| compound | space group | system | theory | remark | strain-induced change in total energy [meV atom⁻¹] |
|---|---|---|---|---|---|
| Zr$_6$GaSn | P$\bar{6}$m2, #187 | -3% biaxial strain in the (0001) plane, other dimensions held | GGA-PBE | doubtful | 33.78 |